Calculated properties

| crystal | method | energy relative to the initial configuration [eV] |
|---|---|---|
| Si: silicon with 1 C and 2 Si added, in charge state +2, structure b366ac | PBEsol | -2.43 |